Formula	System	Theory	Remark	Result
gaseous Fe(OH)2	name: dihydroxoiron	r²SCAN-D4//ωB97X-D3(BJ)	not checked against measurements	vertical IP 8.90 eV; AIE 8.63 eV; vertical electron affinity EA_v 1.00 eV; EA_ad 1.15 eV; vertical photodetachment energy of the anion 1.29 eV
gaseous Si(vinyl)2	name: divinylsilicon	r²SCAN-D4//ωB97X-D3(BJ)	not checked against measurements	vertical IP 7.90 eV; AIE 7.40 eV; vertical electron affinity EA_v 1.10 eV; EA_ad 1.31 eV; vertical photodetachment energy of the anion 1.30 eV
gaseous CF2ClI	name: chlorodifluoroiodomethane	PBE0-D3(BJ)//ωB97X-D3(BJ)	-	vertical IP 10.09 eV; AIE 9.91 eV
gaseous CuF(dmap)	name: (1-dimethylamino-2-propoxo)fluorocopper	ωB97M-V//ωB97X-D3(BJ)	not checked against measurements	vertical IP 8.85 eV; EA_ad 1.82 eV
gaseous IrCp(CO)(PH3)	name: carbonyl(cyclopentadienyl)(phosphine)iridium	r²SCAN-D4//ωB97X-D3(BJ)	not checked against measurements	vertical IP 6.88 eV; AIE 6.69 eV
gaseous Hf(NCO)	name: (isocyanato)hafnium	ωB97M-V//ωB97X-D3(BJ)	not checked against measurements; spin-contaminated	vertical IP 6.95 eV; AIE 6.70 eV
gaseous HfCp(NMe2)2	name: (cyclopentadienyl)bis(dimethylamido)hafnium	PBE0-D3(BJ)//ωB97X-D3(BJ)	not checked against measurements	vertical IP 5.45 eV; AIE 5.22 eV
gaseous ZnEt(tBu)	name: (tert-butyl)(ethyl)zinc	PBE0-D3(BJ)//ωB97X-D3(BJ)	-	vertical IP 7.91 eV
gaseous SnMe4	name: tetramethyltin	r²SCAN-D4//ωB97X-D3(BJ)	not checked against measurements	vertical IP 9.16 eV; AIE 8.38 eV
gaseous Ga(Me-amd)	name: (N,N'-dimethylacetamidinato)gallium	PBE0-D3(BJ)//ωB97X-D3(BJ)	not checked against measurements	vertical IP 7.41 eV; AIE 7.20 eV
gaseous SiFClBrI	name: bromochlorofluoroiodosilane	B2GP-PLYP-D3(BJ)//ωB97X-D3(BJ)	-	vertical IP 10.19 eV; AIE 9.91 eV
gaseous GeH(OMe)2	name: hydridodimethoxogermanium	ωB97M-V//ωB97X-D3(BJ)	not checked against measurements	vertical IP 8.18 eV; AIE 7.03 eV; vertical electron affinity EA_v 1.19 eV; EA_ad 2.15 eV; vertical photodetachment energy of the anion 2.77 eV